Relaxed structures from a DFT study of Ni substituting for Al at the Σ5 (310)[001] symmetric tilt grain boundary in L12 Al3Sc

They can include metastable forms and reference structures, such as a clean host or a free molecule. Learned potentials proposed many of the starting structures, and made any amorphous part.

A periodic cell (Al131NiSc44), relaxed in r2SCAN with the first 24 atoms held:
176
Lattice="8.1732 0 0 4.0866 12.923 0 0 0 29.1493" pbc="T T T"
Al 3.065 8.679 0.652
Al 7.152 8.679 0.652
Al 3.065 2.18 0.864
Al 7.152 2.18 0.864
Al 1.022 0.281 1.239
Al 5.108 0.281 1.239
Al 5.108 6.674 1.205
Al 9.195 6.674 1.205
Al 3.065 4.714 1.862
Al 7.152 4.714 1.862
Sc 7.152 11.267 1.947
Sc 11.238 11.267 1.947
Al 3.065 8.885 27.265
Al 7.152 8.885 27.265
Al 3.065 2.257 27.366
Al 7.152 2.257 27.366
Sc 5.108 10.694 28.375
Sc 9.195 10.694 28.375
Al 7.152 12.734 28.604
Al 11.238 12.734 28.604
Sc 5.108 3.984 28.725
Sc 9.195 3.984 28.725
Al 3.065 6.12 28.768
Al 7.152 6.12 28.768
Al 5.108 9.31 2.436
Al 9.195 9.31 2.437
Al 1.022 2.917 2.508
Al 5.109 2.916 2.508
Sc 3.065 7.354 3.222
Sc 7.152 7.354 3.222
Al 3.065 0.917 3.262
Al 7.153 0.918 3.262
Al 5.108 5.425 3.859
Al 9.195 5.425 3.859
Al 5.108 11.903 3.858
Al 9.194 11.903 3.858
Sc 3.066 3.511 4.547
Sc 7.152 3.511 4.547
Al 7.151 9.944 4.496
Al 11.237 9.944 4.496
Al 1.022 1.556 5.167
Al 5.109 1.556 5.167
Al 5.108 8.008 5.158
Al 9.195 8.008 5.158
Al 3.064 6.074 5.824
Al 7.152 6.074 5.824
Sc 7.151 12.534 5.802
Sc 11.237 12.533 5.802
Al 9.195 10.587 6.448
Al 5.108 4.14 6.483
Al 9.195 4.139 6.482
Al 5.107 10.587 6.453
Al 3.066 2.189 7.127
Al 7.15 2.189 7.127
Sc 3.063 8.646 7.122
Sc 7.151 8.646 7.122
Al 5.107 0.247 7.757
Al 1.02 0.255 7.751
Al 5.107 6.709 7.759
Al 9.194 6.709 7.757
Sc 3.063 4.771 8.433
Sc 7.151 4.772 8.433
Al 7.153 11.228 8.392
Al 11.233 11.228 8.392
Al 1.02 2.827 9.083
Al 5.106 2.827 9.088
Al 5.106 9.274 9.068
Al 9.193 9.276 9.069
Sc 3.064 0.869 9.7
Sc 7.149 0.869 9.699
Al 3.061 7.343 9.762
Al 7.153 7.343 9.761
Al 5.106 11.875 10.326
Al 5.106 5.446 10.377
Al 9.193 5.447 10.38
Al 9.193 11.874 10.361
Sc 7.16 9.937 10.945
Sc 11.225 9.937 10.946
Al 3.064 3.416 11.028
Al 7.15 3.416 11.028
Al 1.021 1.487 11.672
Al 5.108 1.482 11.683
Al 5.106 8.04 11.767
Al 9.193 8.057 11.8
Al 7.161 12.446 12.346
Al 11.225 12.446 12.345
Sc 3.066 6.001 12.386
Sc 7.15 6.002 12.385
Al 5.108 4.006 12.697
Al 9.194 4.008 12.695
Al 5.107 10.645 12.799
Al 9.193 10.632 12.975
Sc 3.072 2.196 13.816
Sc 7.143 2.196 13.817
Al 1.021 0.16 14.049
Al 5.107 0.096 14.108
Al 5.109 6.808 14.202
Al 9.196 6.811 14.205
Sc 3.077 8.951 14.158
Sc 7.14 8.95 14.158
Al 5.109 4.259 15.223
Al 9.197 4.254 15.222
Al 5.107 10.734 15.445
Ni 9.193 10.857 15.671
Al 3.065 6.28 15.778
Al 7.153 6.279 15.778
Al 7.191 12.568 15.796
Al 11.198 12.568 15.795
Al 9.197 8.339 16.347
Al 5.108 8.238 16.426
Sc 1.021 1.651 16.505
Sc 5.107 1.67 16.509
Al 3.062 3.623 16.999
Al 7.156 3.622 16.997
Al 7.182 10.056 17.023
Al 11.205 10.056 17.023
Sc 5.109 5.594 17.777
Sc 9.195 5.605 17.769
Al 5.108 12.018 17.822
Al 9.194 12.018 17.799
Al 3.066 1.029 18.407
Al 7.151 1.029 18.408
Al 3.061 7.539 18.377
Al 7.155 7.539 18.377
Al 1.023 2.994 19.04
Al 5.109 2.994 19.048
Sc 5.107 9.434 19.089
Sc 9.194 9.432 19.084
Al 3.061 4.931 19.702
Al 7.155 4.931 19.702
Al 7.152 11.372 19.709
Al 11.235 11.372 19.709
Sc 5.109 0.392 20.345
Sc 1.022 0.399 20.357
Al 5.108 6.868 20.369
Al 9.194 6.867 20.368
Al 3.068 2.341 20.993
Al 7.148 2.341 20.993
Al 3.064 8.792 21.025
Al 7.153 8.793 21.025
Sc 5.108 4.285 21.666
Sc 9.195 4.279 21.665
Al 5.108 10.728 21.669
Al 9.195 10.729 21.671
Al 3.065 6.216 22.302
Al 7.152 6.216 22.302
Al 7.154 12.664 22.294
Al 11.236 12.665 22.294
Al 1.021 1.691 22.933
Al 5.108 1.69 22.93
Sc 5.109 8.148 22.985
Sc 9.195 8.147 22.986
Al 3.065 3.639 23.606
Al 7.152 3.639 23.606
Al 7.153 10.086 23.63
Al 11.238 10.086 23.631
Sc 5.108 12.038 24.237
Sc 9.195 12.038 24.242
Al 5.108 5.572 24.307
Al 9.195 5.572 24.308
Al 3.066 1.031 24.87
Al 7.153 1.031 24.87
Al 3.066 7.466 24.931
Al 7.153 7.466 24.931
Sc 1.022 2.97 25.479
Sc 5.108 2.971 25.479
Al 5.108 9.489 25.583
Al 9.195 9.489 25.584
Al 7.151 11.405 26.221
Al 11.238 11.405 26.221
Al 3.065 4.864 26.334
Al 7.152 4.864 26.334
Al 1.021 0.447 26.891
Al 5.108 0.448 26.891
Sc 5.108 6.901 26.937
Sc 9.195 6.901 26.937

A periodic cell (Al131NiSc44), relaxed in r2SCAN with the first 24 atoms held:
176
Lattice="8.1732 0 0 4.0866 12.923 0 0 0 29.1493" pbc="T T T"
Al 3.065 8.679 0.652
Al 7.152 8.679 0.652
Al 3.065 2.18 0.864
Al 7.152 2.18 0.864
Al 1.022 0.281 1.239
Al 5.108 0.281 1.239
Al 5.108 6.674 1.205
Al 9.195 6.674 1.205
Al 3.065 4.714 1.862
Al 7.152 4.714 1.862
Sc 7.152 11.267 1.947
Sc 11.238 11.267 1.947
Al 3.065 8.885 27.265
Al 7.152 8.885 27.265
Al 3.065 2.257 27.366
Al 7.152 2.257 27.366
Sc 5.108 10.694 28.375
Sc 9.195 10.694 28.375
Al 7.152 12.734 28.604
Al 11.238 12.734 28.604
Sc 5.108 3.984 28.725
Sc 9.195 3.984 28.725
Al 3.065 6.12 28.768
Al 7.152 6.12 28.768
Al 5.108 9.308 2.438
Al 9.195 9.308 2.439
Al 1.022 2.916 2.507
Al 5.109 2.916 2.507
Sc 3.065 7.351 3.224
Sc 7.152 7.351 3.223
Al 3.066 0.915 3.26
Al 7.152 0.915 3.26
Al 5.108 5.423 3.859
Al 9.194 5.423 3.861
Al 5.107 11.897 3.857
Al 9.194 11.898 3.858
Sc 3.066 3.51 4.543
Sc 7.152 3.51 4.543
Al 7.152 9.937 4.5
Al 11.237 9.938 4.5
Al 1.022 1.553 5.16
Al 5.109 1.553 5.161
Al 5.108 8.002 5.164
Al 9.195 8.002 5.164
Al 3.066 6.07 5.829
Al 7.15 6.07 5.829
Sc 7.15 12.528 5.798
Sc 11.238 12.528 5.798
Al 5.108 4.138 6.481
Al 9.195 4.137 6.48
Al 5.108 10.578 6.451
Al 9.195 10.577 6.455
Al 3.064 2.188 7.117
Al 7.151 2.188 7.117
Sc 3.064 8.632 7.137
Sc 7.15 8.632 7.137
Al 1.02 0.247 7.743
Al 5.107 0.249 7.74
Al 5.107 6.701 7.775
Al 9.194 6.695 7.767
Sc 3.066 4.766 8.435
Sc 7.147 4.766 8.435
Al 7.149 11.219 8.386
Al 11.238 11.219 8.386
Al 1.02 2.83 9.078
Al 5.106 2.827 9.074
Al 5.107 9.257 9.078
Al 9.193 9.26 9.078
Sc 3.065 0.869 9.679
Sc 7.148 0.869 9.678
Al 3.044 7.322 9.804
Al 7.169 7.322 9.804
Al 5.106 11.868 10.314
Al 9.193 11.87 10.314
Al 9.192 5.442 10.392
Al 5.105 5.457 10.412
Sc 7.156 9.925 10.94
Sc 11.23 9.924 10.94
Al 3.068 3.418 11.019
Al 7.145 3.418 11.019
Al 1.021 1.478 11.647
Al 5.108 1.492 11.654
Al 5.106 8.014 11.795
Al 9.192 7.998 11.979
Al 7.148 12.455 12.328
Al 11.237 12.454 12.329
Sc 3.016 5.985 12.478
Sc 7.197 5.985 12.476
Al 5.107 4.01 12.687
Al 9.193 3.975 12.665
Al 5.106 10.636 12.805
Al 9.192 10.666 12.799
Sc 3.067 2.208 13.794
Sc 7.147 2.208 13.794
Al 1.02 0.174 14.035
Al 5.107 0.178 14.038
Sc 3.017 8.907 14.144
Sc 7.2 8.905 14.145
Al 5.108 6.806 14.22
Ni 9.195 6.761 14.405
Al 9.196 4.359 15.147
Al 5.109 4.272 15.197
Al 5.107 10.73 15.44
Al 9.193 10.742 15.445
Al 3.012 6.27 15.698
Al 7.205 6.271 15.699
Al 7.15 12.668 15.82
Al 11.24 12.668 15.821
Al 9.196 8.202 16.348
Al 5.111 8.222 16.437
Sc 1.021 1.708 16.486
Sc 5.107 1.694 16.507
Al 3.056 3.659 16.965
Al 7.16 3.66 16.965
Al 7.154 10.026 17.062
Al 11.233 10.026 17.061
Sc 5.108 5.6 17.751
Sc 9.195 5.602 17.754
Al 5.108 12.045 17.811
Al 9.194 12.041 17.815
Al 3.062 1.055 18.407
Al 7.157 1.054 18.407
Al 3.063 7.52 18.381
Al 7.154 7.52 18.382
Al 1.022 3.01 19.042
Al 5.109 3.014 19.041
Sc 5.107 9.442 19.098
Sc 9.194 9.434 19.083
Al 3.064 4.937 19.697
Al 7.152 4.937 19.697
Al 7.152 11.388 19.714
Al 11.236 11.387 19.713
Sc 1.022 0.406 20.35
Sc 5.109 0.413 20.347
Al 5.108 6.863 20.362
Al 9.195 6.863 20.364
Al 3.063 2.353 20.995
Al 7.153 2.354 20.995
Al 3.062 8.797 21.023
Al 7.154 8.797 21.023
Sc 5.108 4.289 21.668
Sc 9.195 4.288 21.671
Al 5.108 10.741 21.669
Al 9.195 10.74 21.665
Al 3.064 6.221 22.302
Al 7.152 6.221 22.302
Al 7.152 12.674 22.295
Al 11.238 12.674 22.294
Al 1.022 1.698 22.934
Al 5.108 1.698 22.933
Sc 5.108 8.155 22.977
Sc 9.196 8.155 22.981
Al 3.065 3.646 23.609
Al 7.152 3.646 23.609
Al 7.153 10.093 23.628
Al 11.239 10.092 23.628
Sc 5.109 12.043 24.241
Sc 9.196 12.044 24.239
Al 5.108 5.577 24.305
Al 9.195 5.577 24.307
Al 3.066 1.036 24.87
Al 7.153 1.036 24.87
Al 3.067 7.47 24.928
Al 7.153 7.471 24.928
Sc 1.022 2.975 25.481
Sc 5.109 2.974 25.481
Al 5.108 9.492 25.582
Al 9.195 9.492 25.582
Al 7.151 11.407 26.22
Al 11.238 11.407 26.22
Al 3.065 4.867 26.334
Al 7.152 4.867 26.334
Al 1.022 0.449 26.892
Al 5.108 0.45 26.892
Sc 5.108 6.902 26.936
Sc 9.195 6.903 26.937

A periodic cell (Al131NiSc44), relaxed in r2SCAN with the first 24 atoms held:
176
Lattice="8.1732 0 0 4.0866 12.923 0 0 0 29.1493" pbc="T T T"
Al 3.065 8.679 0.652
Al 7.152 8.679 0.652
Al 3.065 2.18 0.864
Al 7.152 2.18 0.864
Al 1.022 0.281 1.239
Al 5.108 0.281 1.239
Al 5.108 6.674 1.205
Al 9.195 6.674 1.205
Al 3.065 4.714 1.862
Al 7.152 4.714 1.862
Sc 7.152 11.267 1.947
Sc 11.238 11.267 1.947
Al 3.065 8.885 27.265
Al 7.152 8.885 27.265
Al 3.065 2.257 27.366
Al 7.152 2.257 27.366
Sc 5.108 10.694 28.375
Sc 9.195 10.694 28.375
Al 7.152 12.734 28.604
Al 11.238 12.734 28.604
Sc 5.108 3.984 28.725
Sc 9.195 3.984 28.725
Al 3.065 6.12 28.768
Al 7.152 6.12 28.768
Al 5.108 9.309 2.436
Al 9.195 9.309 2.436
Al 1.022 2.916 2.508
Al 5.109 2.916 2.508
Sc 3.065 7.351 3.223
Sc 7.152 7.351 3.223
Al 3.066 0.918 3.262
Al 7.151 0.918 3.262
Al 5.109 5.422 3.86
Al 9.195 5.422 3.86
Al 5.108 11.903 3.856
Al 9.195 11.903 3.856
Sc 3.066 3.509 4.549
Sc 7.153 3.509 4.548
Al 7.15 9.943 4.493
Al 11.239 9.943 4.493
Al 1.022 1.556 5.168
Al 5.109 1.557 5.17
Al 5.109 8.006 5.155
Al 9.196 8.005 5.156
Al 3.063 6.069 5.828
Al 7.153 6.068 5.828
Sc 7.151 12.535 5.797
Sc 11.238 12.535 5.797
Al 5.109 10.587 6.444
Al 9.195 10.589 6.443
Al 5.109 4.135 6.488
Al 9.195 4.132 6.49
Al 3.066 2.186 7.132
Al 7.151 2.186 7.132
Sc 3.064 8.644 7.116
Sc 7.151 8.644 7.116
Al 1.021 0.257 7.753
Al 5.108 0.259 7.753
Al 5.108 6.705 7.759
Al 9.195 6.705 7.759
Sc 3.063 4.763 8.443
Sc 7.152 4.764 8.443
Al 7.152 11.235 8.381
Al 11.236 11.235 8.381
Al 1.021 2.813 9.101
Al 5.108 2.821 9.091
Al 5.108 9.279 9.05
Al 9.194 9.279 9.051
Sc 3.059 0.864 9.715
Sc 7.156 0.864 9.715
Al 3.068 7.344 9.759
Al 7.148 7.344 9.759
Al 5.107 11.877 10.311
Al 9.194 11.891 10.331
Al 5.107 5.443 10.384
Al 9.193 5.452 10.381
Sc 11.231 9.95 10.915
Sc 7.157 9.95 10.915
Al 3.059 3.403 11.045
Al 7.156 3.403 11.045
Al 5.109 1.489 11.681
Al 1.023 1.388 11.811
Al 9.193 8.049 11.765
Al 5.107 8.063 11.774
Sc 3.063 6.004 12.388
Sc 7.153 6.003 12.388
Al 7.07 12.448 12.457
Al 11.318 12.448 12.457
Al 5.107 4.008 12.698
Al 9.195 3.995 12.691
Al 5.107 10.676 12.776
Al 9.194 10.68 12.791
Sc 3.04 2.215 13.83
Sc 7.176 2.214 13.829
Ni 1.023 0.032 14.043
Al 5.108 0.213 14.018
Sc 3.068 8.967 14.143
Sc 7.148 8.969 14.143
Al 5.109 6.823 14.197
Al 9.195 6.831 14.194
Al 5.111 4.271 15.22
Al 9.197 4.29 15.214
Al 9.194 10.79 15.436
Al 5.107 10.851 15.377
Al 7.068 12.688 15.638
Al 11.324 12.69 15.637
Al 3.067 6.277 15.774
Al 7.152 6.277 15.774
Al 9.197 8.248 16.421
Al 5.111 8.269 16.412
Sc 1.021 1.689 16.47
Sc 5.11 1.662 16.491
Al 3.066 3.63 16.99
Al 7.153 3.631 16.991
Al 7.135 10.058 17.052
Al 11.254 10.057 17.051
Sc 5.109 5.595 17.779
Sc 9.196 5.601 17.78
Al 5.107 12.034 17.82
Al 9.195 12.031 17.808
Al 3.057 1.029 18.386
Al 7.161 1.03 18.387
Al 3.069 7.529 18.401
Al 7.149 7.529 18.4
Al 1.023 2.991 19.032
Al 5.109 2.993 19.038
Sc 5.108 9.43 19.105
Sc 9.194 9.44 19.086
Al 3.066 4.929 19.705
Al 7.151 4.929 19.705
Al 7.147 11.38 19.716
Al 11.241 11.38 19.716
Sc 5.109 0.399 20.337
Sc 1.023 0.399 20.351
Al 5.108 6.862 20.374
Al 9.195 6.865 20.374
Al 3.065 2.341 20.988
Al 7.151 2.342 20.988
Al 3.063 8.795 21.031
Al 7.153 8.795 21.031
Sc 5.109 4.282 21.666
Sc 9.195 4.281 21.665
Al 5.109 10.735 21.676
Al 9.195 10.736 21.669
Al 3.065 6.216 22.305
Al 7.152 6.216 22.305
Al 7.153 12.669 22.293
Al 11.238 12.669 22.294
Al 1.022 1.692 22.931
Al 5.108 1.691 22.929
Sc 5.109 8.151 22.986
Sc 9.195 8.151 22.986
Al 3.065 3.639 23.606
Al 7.152 3.639 23.605
Al 7.152 10.089 23.633
Al 11.24 10.089 23.633
Sc 5.109 12.041 24.241
Sc 9.195 12.04 24.24
Al 5.108 5.572 24.307
Al 9.195 5.573 24.307
Al 3.066 1.033 24.869
Al 7.152 1.033 24.869
Al 3.066 7.467 24.931
Al 7.153 7.467 24.931
Sc 1.022 2.971 25.478
Sc 5.109 2.971 25.478
Al 5.108 9.49 25.585
Al 9.195 9.49 25.585
Al 7.151 11.406 26.221
Al 11.238 11.406 26.222
Al 3.065 4.864 26.334
Al 7.152 4.865 26.334
Al 1.021 0.448 26.892
Al 5.108 0.448 26.892
Sc 5.108 6.901 26.937
Sc 9.195 6.901 26.938

A periodic cell (Al131NiSc44), relaxed in r2SCAN with the first 24 atoms held:
176
Lattice="8.1732 0 0 4.0866 12.923 0 0 0 29.1493" pbc="T T T"
Al 3.065 8.679 0.652
Al 7.152 8.679 0.652
Al 3.065 2.18 0.864
Al 7.152 2.18 0.864
Al 1.022 0.281 1.239
Al 5.108 0.281 1.239
Al 5.108 6.674 1.205
Al 9.195 6.674 1.205
Al 3.065 4.714 1.862
Al 7.152 4.714 1.862
Sc 7.152 11.267 1.947
Sc 11.238 11.267 1.947
Al 3.065 8.885 27.265
Al 7.152 8.885 27.265
Al 3.065 2.257 27.366
Al 7.152 2.257 27.366
Sc 5.108 10.694 28.375
Sc 9.195 10.694 28.375
Al 7.152 12.734 28.604
Al 11.238 12.734 28.604
Sc 5.108 3.984 28.725
Sc 9.195 3.984 28.725
Al 3.065 6.12 28.768
Al 7.152 6.12 28.768
Al 5.108 9.31 2.436
Al 9.195 9.309 2.437
Al 1.023 2.916 2.508
Al 5.109 2.916 2.507
Sc 3.065 7.353 3.222
Sc 7.152 7.352 3.221
Al 3.066 0.917 3.26
Al 7.153 0.917 3.26
Al 5.108 5.424 3.859
Al 9.195 5.424 3.859
Al 5.108 11.902 3.856
Al 9.195 11.902 3.856
Sc 3.066 3.511 4.546
Sc 7.152 3.51 4.546
Al 7.151 9.942 4.494
Al 11.238 9.943 4.494
Al 1.022 1.556 5.164
Al 5.109 1.556 5.164
Al 5.109 8.006 5.156
Al 9.195 8.006 5.156
Al 3.065 6.071 5.824
Al 7.151 6.072 5.824
Sc 7.151 12.533 5.798
Sc 11.238 12.534 5.798
Al 5.108 10.586 6.446
Al 9.195 10.586 6.446
Al 5.108 4.139 6.482
Al 9.195 4.139 6.482
Al 3.065 2.188 7.125
Al 7.151 2.189 7.123
Sc 3.064 8.643 7.12
Sc 7.151 8.643 7.119
Al 1.021 0.252 7.748
Al 5.106 0.253 7.748
Al 5.108 6.706 7.758
Al 9.194 6.706 7.758
Sc 3.064 4.768 8.436
Sc 7.151 4.768 8.434
Al 7.15 11.228 8.384
Al 11.237 11.229 8.383
Al 1.02 2.826 9.085
Al 5.107 2.827 9.084
Al 5.108 9.273 9.06
Al 9.192 9.272 9.061
Sc 3.063 0.869 9.699
Sc 7.15 0.871 9.691
Al 3.064 7.337 9.761
Al 7.151 7.338 9.763
Al 5.106 11.876 10.323
Al 9.193 11.876 10.323
Al 5.108 5.445 10.383
Al 9.191 5.445 10.383
Sc 7.15 9.936 10.934
Sc 11.237 9.934 10.927
Al 3.064 3.415 11.033
Al 7.151 3.416 11.031
Al 1.019 1.488 11.675
Al 5.111 1.488 11.675
Al 5.109 8.037 11.781
Al 9.191 8.037 11.782
Al 11.237 12.453 12.338
Sc 3.065 5.996 12.393
Sc 7.152 6.001 12.401
Al 7.15 12.443 12.352
Al 5.109 4.006 12.701
Al 9.195 4.006 12.7
Al 5.103 10.639 12.824
Al 9.198 10.638 12.824
Sc 3.064 2.193 13.82
Sc 7.152 2.206 13.824
Al 1.008 0.152 14.07
Al 5.119 0.152 14.07
Sc 3.066 8.899 14.135
Al 5.113 6.811 14.232
Al 9.193 6.811 14.233
Sc 7.152 8.947 14.171
Al 5.121 4.244 15.23
Al 9.185 4.244 15.231
Al 5.005 10.691 15.497
Al 9.297 10.691 15.497
Al 3.067 6.205 15.772
Al 7.153 6.272 15.805
Al 7.152 12.594 15.847
Al 11.238 12.593 15.914
Sc 1.028 1.658 16.526
Sc 5.102 1.658 16.527
Al 4.971 8.26 16.462
Al 9.337 8.26 16.463
Ni 11.237 10.191 16.946
Al 3.066 3.618 17.011
Al 7.152 3.617 17.012
Al 7.15 10.004 17.055
Sc 5.106 5.594 17.783
Sc 9.199 5.595 17.783
Al 5.04 11.986 17.824
Al 9.262 11.986 17.824
Al 3.065 7.603 18.342
Al 3.065 1.02 18.427
Al 7.151 1.06 18.438
Al 7.152 7.527 18.397
Al 1.026 2.991 19.059
Al 5.106 2.992 19.059
Sc 5.115 9.429 19.099
Sc 9.186 9.429 19.099
Al 11.237 11.344 19.633
Al 3.065 4.938 19.707
Al 7.152 4.924 19.712
Al 7.151 11.367 19.706
Sc 1.023 0.391 20.357
Sc 5.108 0.391 20.356
Al 5.109 6.868 20.374
Al 9.195 6.869 20.375
Al 3.065 2.344 20.999
Al 7.151 2.342 21.004
Al 3.065 8.793 21.02
Al 7.152 8.798 21.029
Sc 5.106 4.287 21.672
Sc 9.198 4.287 21.673
Al 5.103 10.728 21.665
Al 9.2 10.729 21.665
Al 3.065 6.22 22.312
Al 7.152 6.218 22.307
Al 7.152 12.663 22.296
Al 11.239 12.66 22.287
Al 1.023 1.692 22.934
Al 5.106 1.693 22.934
Sc 5.108 8.151 22.986
Sc 9.195 8.151 22.987
Al 3.066 3.64 23.61
Al 7.152 3.643 23.61
Al 7.152 10.09 23.63
Al 11.239 10.087 23.631
Sc 5.106 12.04 24.237
Sc 9.198 12.039 24.238
Al 5.108 5.574 24.311
Al 9.196 5.574 24.312
Al 3.066 1.031 24.87
Al 7.153 1.032 24.868
Al 3.066 7.467 24.933
Al 7.153 7.468 24.932
Sc 1.022 2.971 25.481
Sc 5.108 2.971 25.481
Al 5.108 9.491 25.584
Al 9.195 9.491 25.584
Al 7.151 11.406 26.22
Al 11.238 11.406 26.22
Al 3.065 4.866 26.335
Al 7.151 4.865 26.337
Al 1.021 0.447 26.891
Al 5.109 0.447 26.891
Sc 5.109 6.904 26.94
Sc 9.194 6.904 26.939

A periodic cell (Al131NiSc44), relaxed in r2SCAN with the first 24 atoms held:
176
Lattice="8.1732 0 0 4.0866 12.923 0 0 0 29.1493" pbc="T T T"
Al 3.065 8.679 0.652
Al 7.152 8.679 0.652
Al 3.065 2.18 0.864
Al 7.152 2.18 0.864
Al 1.022 0.281 1.239
Al 5.108 0.281 1.239
Al 5.108 6.674 1.205
Al 9.195 6.674 1.205
Al 3.065 4.714 1.862
Al 7.152 4.714 1.862
Sc 7.152 11.267 1.947
Sc 11.238 11.267 1.947
Al 3.065 8.885 27.265
Al 7.152 8.885 27.265
Al 3.065 2.257 27.366
Al 7.152 2.257 27.366
Sc 5.108 10.694 28.375
Sc 9.195 10.694 28.375
Al 7.152 12.734 28.604
Al 11.238 12.734 28.604
Sc 5.108 3.984 28.725
Sc 9.195 3.984 28.725
Al 3.065 6.12 28.768
Al 7.152 6.12 28.768
Al 5.108 9.31 2.437
Al 9.195 9.31 2.437
Al 1.022 2.918 2.505
Al 5.109 2.92 2.503
Sc 3.065 7.354 3.222
Sc 7.153 7.354 3.222
Al 3.064 0.918 3.258
Al 7.154 0.918 3.258
Al 5.108 5.428 3.859
Al 9.195 5.427 3.858
Al 5.108 11.902 3.855
Al 9.194 11.902 3.854
Sc 3.067 3.515 4.539
Sc 7.151 3.515 4.539
Al 7.153 9.942 4.497
Al 11.236 9.942 4.497
Al 1.022 1.56 5.16
Al 5.109 1.559 5.157
Al 5.109 8.007 5.161
Al 9.195 8.006 5.163
Al 3.065 6.074 5.827
Al 7.152 6.074 5.828
Sc 7.152 12.535 5.792
Sc 11.236 12.535 5.792
Al 5.108 10.587 6.445
Al 9.195 10.587 6.448
Al 5.108 4.143 6.482
Al 9.195 4.142 6.474
Al 3.068 2.196 7.112
Al 7.148 2.196 7.112
Sc 3.064 8.641 7.131
Sc 7.151 8.641 7.131
Al 1.021 0.262 7.735
Al 5.107 0.266 7.74
Al 5.108 6.708 7.77
Al 9.195 6.702 7.783
Sc 3.065 4.771 8.428
Sc 7.149 4.771 8.429
Al 7.146 11.238 8.379
Al 11.24 11.238 8.38
Al 1.02 2.83 9.043
Al 5.107 2.851 9.113
Al 5.107 9.277 9.067
Al 9.193 9.282 9.061
Sc 3.059 0.89 9.678
Sc 7.154 0.89 9.678
Al 3.046 7.326 9.787
Al 7.17 7.327 9.787
Al 5.106 11.915 10.328
Al 9.193 11.896 10.309
Al 5.106 5.447 10.397
Al 9.193 5.384 10.454
Sc 7.148 9.952 10.923
Sc 11.238 9.952 10.923
Al 2.972 3.443 11.077
Al 7.241 3.443 11.078
Al 5.107 1.517 11.648
Al 1.02 1.634 11.69
Al 5.106 8.032 11.775
Al 9.193 8.035 11.771
Al 7.143 12.489 12.321
Al 11.242 12.488 12.321
Sc 3.04 5.963 12.444
Sc 7.175 5.962 12.444
Ni 9.195 4.028 12.552
Al 5.107 4 12.66
Al 5.106 10.659 12.796
Al 9.193 10.667 12.791
Sc 3.051 2.24 13.814
Sc 7.162 2.24 13.814
Al 1.02 0.188 14.022
Al 5.108 0.199 14.03
Sc 3.06 8.94 14.147
Sc 7.153 8.94 14.147
Al 5.108 6.82 14.206
Al 9.195 6.814 14.209
Al 9.193 4.247 14.974
Al 5.11 4.269 15.186
Al 5.106 10.74 15.44
Al 9.194 10.744 15.437
Al 3.065 6.252 15.77
Al 7.152 6.252 15.77
Al 7.151 12.662 15.813
Al 11.24 12.662 15.813
Al 5.11 8.217 16.442
Al 9.195 8.225 16.441
Sc 1.021 1.692 16.489
Sc 5.108 1.688 16.504
Al 3.044 3.643 16.934
Al 7.172 3.643 16.935
Al 7.151 10.023 17.075
Al 11.236 10.023 17.075
Sc 5.108 5.576 17.781
Sc 9.195 5.576 17.752
Al 5.107 12.028 17.816
Al 9.194 12.025 17.816
Al 3.063 1.039 18.408
Al 7.155 1.039 18.408
Al 3.062 7.503 18.415
Al 7.153 7.503 18.415
Al 1.022 2.994 19.036
Al 5.108 2.992 19.042
Sc 5.107 9.421 19.102
Sc 9.194 9.424 19.106
Al 3.06 4.919 19.702
Al 7.155 4.92 19.703
Al 7.15 11.376 19.716
Al 11.238 11.376 19.716
Sc 5.109 0.396 20.35
Sc 1.022 0.395 20.352
Al 9.194 6.848 20.371
Al 5.108 6.851 20.377
Al 3.064 2.339 20.996
Al 7.152 2.339 20.996
Al 3.064 8.784 21.036
Al 7.152 8.784 21.036
Sc 5.108 4.276 21.668
Sc 9.195 4.275 21.671
Al 5.108 10.731 21.674
Al 9.195 10.731 21.675
Al 3.065 6.21 22.306
Al 7.152 6.21 22.306
Al 7.152 12.665 22.299
Al 11.238 12.665 22.299
Al 1.022 1.688 22.936
Al 5.108 1.688 22.935
Sc 5.108 8.146 22.987
Sc 9.195 8.145 22.987
Al 3.065 3.636 23.609
Al 7.151 3.637 23.609
Al 7.152 10.085 23.635
Al 11.239 10.085 23.635
Sc 5.109 12.037 24.244
Sc 9.195 12.037 24.244
Al 5.108 5.57 24.308
Al 9.195 5.57 24.309
Al 3.066 1.03 24.872
Al 7.152 1.03 24.872
Al 3.067 7.464 24.932
Al 7.153 7.464 24.932
Sc 1.022 2.97 25.481
Sc 5.108 2.97 25.481
Al 5.108 9.488 25.585
Al 9.195 9.488 25.585
Al 7.151 11.405 26.223
Al 11.237 11.404 26.223
Al 3.065 4.863 26.335
Al 7.152 4.863 26.336
Al 1.021 0.447 26.894
Al 5.108 0.448 26.894
Sc 5.108 6.9 26.938
Sc 9.195 6.9 26.938
